First-principles data

- ordered Cd0.2Zn0.8S0.4Te0.6 (space group No. 160): HSE06 hybrid DFT enthalpy of formation -0.69 eV per atom
- Cr3WMo2C6 (space group No. 156): r2SCAN meta-GGA enthalpy of formation -0.03 eV per atom
- BaTiPt (space group No. 129): PET-MAD-S 1.6 (machine-learned potential) enthalpy of formation -0.71 eV per atom
- Sr2SnO4 (space group No. 138): MS0 (remark: doubtful: it includes the strain energy of another functional's geometry) enthalpy of formation -2.59 eV per atom
- Ir2MnTe6 (space group No. 12): DFT (PBEsol) enthalpy of formation -0.25 eV per atom
- CaZnSi2N4 (space group No. 82): RPA@r2SCAN (remark: doubtful: it includes the strain energy of another functional's geometry) enthalpy of formation -1.05 eV per atom
- TiNiGa (space group P-62m): DFT (PBEsol) enthalpy of formation -0.59 eV per atom
- Ba3Pd2Zn4 (space group No. 12): DFT (PBEsol) enthalpy of formation -0.36 eV per atom
- scheelite-type TmVO4: r2SCAN meta-GGA (remark: doubtful: it includes the strain energy of another functional's geometry) enthalpy of formation -3.15 eV per atom
- SnZn2Sb2 (space group I4cm): HSE06 hybrid DFT (remark: doubtful: it includes the strain energy of another functional's geometry) enthalpy of formation 0.03 eV per atom
- SrSnS2 (space group No. 11): r2SCAN meta-GGA (remark: doubtful: it includes the strain energy of another functional's geometry) enthalpy of formation -1.42 eV per atom
- BiSbSe2Te (space group No. 160), two-dimensional crystal, number of layers: 1: DFT-LDA (remark: doubtful: it includes the strain energy of another functional's geometry) enthalpy of formation -0.16 eV per atom
- Cs2AgIrCl6 (space group Fm-3m): optB88-vdW (remark: doubtful: it includes the strain energy of another functional's geometry) enthalpy of formation -1.39 eV per atom
- YNiGe2 (space group No. 63): HSE06 hybrid DFT (remark: doubtful: it includes the strain energy of another functional's geometry) enthalpy of formation -0.78 eV per atom
- Ta2NiPd3Au2 (space group No. 21): DFT (PBEsol) enthalpy of formation -0.32 eV per atom
- ZrNiSi (space group No. 62): PET-OMat-S (machine-learned potential) enthalpy of formation -0.91 eV per atom
- Pt2Ni3 (space group No. 6): MACE-MPA-0 (machine-learned potential) enthalpy of formation -0.04 eV per atom
- Y3LuSi4 (space group No. 8): DFT (PBEsol) enthalpy of formation -0.88 eV per atom
- ordered FeSbSe0.25S0.75 (space group No. 1): r2SCAN meta-GGA enthalpy of formation -0.23 eV per atom
- Ta4NiPt3Si4 (space group No. 215): SCAN (remark: doubtful: it includes the strain energy of another functional's geometry) enthalpy of formation -0.49 eV per atom
- Sr2SO5 (space group No. 5): r2SCAN meta-GGA enthalpy of formation -1.79 eV per atom
- Mg6ZnIn2 (space group No. 189): r2SCAN+rVV10 enthalpy of formation -0.11 eV per atom
- NiPtAl (space group No. 62): PET-OMat-S (machine-learned potential) enthalpy of formation -0.71 eV per atom
- Ti2FePtSb2 (space group No. 122): BEEF-vdW (remark: doubtful: it includes the strain energy of another functional's geometry) enthalpy of formation -0.58 eV per atom